Computed values

| Crystal | Functional | Remark | SD of the (+2/0) CTL over sites, with any downhill hop taken in both charge states [eV] |
|---|---|---|---|
| O vacancy holding two H in amorphous In-Ga oxide (In:Ga = 1:1) | r²SCAN | a learned potential made the glass; not checked against measurements; the RPA puts such levels lower in energy | 0.22 |